GGA-PBEsol run on Ni₁₀AlIn₅ [Immm, No. 71] finished: density of states N(E) averaged over approximately EF ± 0.4 eV = 0.592 states/eV per atom, ΔE_mix vs. Cmmm Ni₅Al₃ and Cmmm Ni₅In₃ = 8.829 meV per atom